DFT results

- polar o-phase (Pca21) HfO2 (100) film with 6 layers of metal ions and vacuum on both sides, polar axis c, 1×2 cell, bare, doped with 1 Zr for Hf per 51 Å² cell, dopants in the second cation layer: LDA on r²SCAN+rVV10 geometries (remark: not checked against measurements) solution energy (taking up monoclinic ZrO2 and giving off monoclinic HfO2) -0.037 eV per Zr, change in vacuum-level discontinuity on dopant incorporation (surface near the dopants minus remote surface) -0.04 eV